| Compound | Space group | Method | Hf 5d partial density of states at the Fermi level per eV per Hf atom | Zr 4d partial density of states at the Fermi level per eV per Zr atom | N 2p partial density of states at the Fermi level per eV per N atom |
|---|---|---|---|---|---|
| Zr2HfN3 | Immm | DFT-r2SCAN | 0.37 | 0.56 | 0.11 |